Calculated properties

According to DFT (r2SCAN), SbVO4 (space group #141) has a cell volume per atom of 13.5 Å^3/atom.
At the SCAN+rVV10 level, Hg2GePbBi4 (space group I-4) shows a N(E) within ~0.2 eV of E_F of 0.232 states/eV per atom.
According to hybrid DFT (HSE06), MnTe2 (space group #194) (remark: not the ground state) has a N(E) within ~0.2 eV of E_F of 0.369 states/eV per atom, a DOS spin polarization near E_F of 22.04 % and a largest local spin magnetic moment μ_spin of 4.155 μ_B. In the lab, MnTe2 (pyrite, Pa-3) shows an ordered moment of 5 μB (for Mn).
At the LAK level, NbVW2 (space group #123) shows a N(E) within ~0.2 eV of E_F of 0.841 states/eV per atom and a mean Fermi velocity ⟨v_F⟩ of 5.469 10⁵ m/s.